Simulation summary

[r2SCAN] GaAlPSb [P2221, #17]: mean atomic volume = 24.5 A^3/atom